compound	space group	theory	remark	B0 [GPa]
tetragonal Ba3Eu3Ca2Mg4	I4/mmm	MACE-MPA-0 (machine-learned potential)	not the ground state	16
MgIn3O	Pm-3m	MACE-MPA-0 (machine-learned potential)	-	23